Calculated properties

Calculations on the reaction H2Se(g) → SeH* + H* (dissociative adsorption; SeH goes to the In atom and H to the As atom) at two bonded surface atoms (bare In and bare As) on adsorbate-free InAs(110) (1.57 nm² simulation cell) with r2SCAN+rVV10 yield a d_Se-In (new bond, final state) of 2.55 angstrom and a d_H-As (new bond, final state) of 1.51 angstrom.
Calculations on an extra F atom in amorphous Ru72B28 (in one cell, at the most stable site, with nearby atoms Ru 2.11, Ru 2.13, Ru 2.25, Ru 2.57 Å away) with DFT-r2SCAN (remark: a most stable site has a host atom moved to another place, and a lower one may have been missed; a learned potential made the glass) yield a net Bader charge of the fluorine atom of -0.71 e, a partial atomic volume Ω_F (rough estimate) of 9.3 Å3 and a largest shift in a host atom's position (one boron atom) of 2.69 angstrom.
Calculations on diffusion of the pair of substitutional Cu and a vacancy on Rh sites along the Σ3 (111)[1-10] symmetric tilt grain boundary in CsCl-type RhAl with DFT-PBEsol (remark: not checked against measurements; a path might leave an antisite behind) yield a migration energy along [1-10] of 2.12 eV, a migration energy along [11-2] of 2.12 eV, a lowest-direction migration energy relative to bulk of -1.36 eV and a migration barrier in the easiest direction minus the bulk's, plus the segregation energy of -2.37 eV.
Calculations on a Si vacancy (charge -1; spin moment 1 μB; 2.2 Å into the 4H-SiC from the interface; nearest its centre are C at 0.5 Å, C at 1.6 Å and C at 1.7 Å) in a stack of SiO2 on 4H-SiC(11-20) with PBEsol on HSE06 geometries (remark: atoms' shifts narrowly missed their lab check; one small model of the interface; includes a wider rearrangement of the stack; atoms move off their sites) yield an initial-state C 1s binding energy shift due to the defect, for a single atom 3.2 Å from the defect centre of -0.33 eV.
Calculations on gaseous Ni(CO)3(NCMe) (name: (acetonitrile)tricarbonylnickel) with binary-encounter-Bethe (BEB) theory on G0W0 levels//ωB97X-D3(BJ) (remark: not checked against measurements) yield a peak electron-impact total ionization cross section (TICS) of 20.3 Å² and a peak position of the electron-impact ionization cross section of 95 eV.
With ωB97M-V//ωB97X-D3(BJ), we obtain for the gas-phase dissociative electron attachment e⁻ + La(NH2)(OiPr)2 → La(NH2)(OiPr)⁻ + OiPr (remark: not checked against measurements) a 0 K thermochemical threshold energy of 4.18 eV.
With r2SCAN+rVV10, we obtain for 2D SnGeS2 (SnS prototype), top Ge+S, bottom Sn+S (polar displacement along the zigzag axis, polar-form lattice) (remark: not checked against measurements) an energy referenced to the polar state of 457.18 meV per 4-atom cell.
Calculations on decomposition of adsorbed Ir(CH2CHCH2)(CO)3 to adsorbed Ir(CO)3 and adsorbed CH2CHCH2 on Ir(211) with 5.5 preadsorbed H atoms per nm² (periodic surface cell of 1.82 square nanometres) with harmonic transition-state theory on optB88-vdW//rev-vdW-DF2 (remark: the same calculation in rev-vdW-DF2 missed its lab check on clean surfaces' barriers; an adsorbed state may be short-lived; it may split as it lands; the barrier may be far too high, as the path may not begin at the reactant's lowest pose; may be too fast, as any rise to the separated fragments isn't counted) yield a log10 kf(200 °C) in s⁻¹ of 7.4, a log10 kf(300 °C) in s⁻¹ of 8.3 and a log10 kf(400 °C) in s⁻¹ of 8.9.